Simulation summary

- rock-salt ClNa, ion: Na, by: vacancy, directions: 1: a learned potential (on structures that it relaxed and DFT didn't) activation energy for sodium migration by the vacancy mechanism along the most favourable path, from a machine-learned interatomic potential 0.68 eV
- NaMnF3 (P1), ion: Na, by: vacancy, directions: 1: a learned potential (on structures that it relaxed and DFT didn't) activation energy for sodium migration by the vacancy mechanism along the most favourable path, from a machine-learned interatomic potential 0.78 eV
- CuNaS3Zr (Cmcm), ion: Na, by: vacancy, directions: 1: a learned potential (on structures that it relaxed and DFT didn't) activation energy for sodium migration by the vacancy mechanism along the most favourable path, from a machine-learned interatomic potential 0.40 eV